First-principles data

At the PBEsol level, the band of the scissor of OH2 bonded to La (one mode per cell) at the reacting site after the step La-O-H* + Hf(NMe2)4 → La-O-Hf(NMe2)3* + HNMe2 (earlier: LaCp3 binds at O-H and loses Cp as CpH, then H2O replaces the grafted group's Cp with OH, releasing CpH (twice)) on (101) surface of α-cristobalite SiO2 with 4.9 Q³ silanols/nm² (computational cell 1.6 nm² in area) (remark: not checked against measurements; another conformer than in r2SCAN+rVV10; other bonds also changed, which the equation doesn't show; the product may have lower forms) shows an infrared intensity I⊥ (per cell, field perpendicular to the surface plane) of 14 km/mol.